DFT results

Within DFT (r2SCAN), MgCdAs4(135) (F222) (remark: may be polar) is found to have a surface energy of 0.60 J/m².
The (001) surface of HfV2Ga4 (I4/mmm) was studied in DFT (r2SCAN), where its surface energy equals 1.78 J/m².
ScNi4Si(131) (Cccm) (no spin) was studied in DFT (r2SCAN), where its surface energy equals 2.14 J/m².
Within r²SCAN+rVV10, the (103) surface of Cd14GeTe16 (P-42m) is found to have a surface energy of 0.42 J/m².
Within DFT (r2SCAN), Hf2Ni2InSb(102) (I-42d) (no spin) is found to have a surface energy of 1.97 J/m².
Within DFT-PBEsol, the (11-1) surface of Li3MgTaO5 (P-1) is found to have a surface energy of 0.79 J/m².
Within DFT (r2SCAN), Hf2Ta4Rh5Ir2Sb7(-321) (P1) (remark: may be polar) is found to have a surface energy of 1.79 J/m².
Within DFT (r2SCAN), ZrPd2Pt(010) (Cmcm) is found to have a surface energy of 2.03 J/m².
Within DFT (r2SCAN), the (0001) surface of Hf2BN (R-3m) is found to have a surface energy of 2.66 J/m².
Ti9W9Re8Tc6(331) (Fm-3m) was studied in DFT-PBEsol, where its surface energy equals 3.44 J/m².
Within DFT (r2SCAN), AlTa2N3(10-11) (P63/mmc) is found to have a surface energy of 2.82 J/m².
The (223) surface of Mg2Cd5Zn2S9 (C2) was studied in r²SCAN+rVV10, where its surface energy equals 0.65 J/m².